Simulation summary

When Si substituting for Ti at the (113) twin boundary in C54 TiSi2 (substituting on the most compressed Ti site, one antisite atom per 0.72 nm², with a the shortest axis and c the longest) is calculated with DFT-r2SCAN (remark: not checked against measurements; the antisite atom relaxes over 1 Å off that site), the segregation energy from a substitutional site in bulk TiSi2 (negative if bound) is -1.06 eV.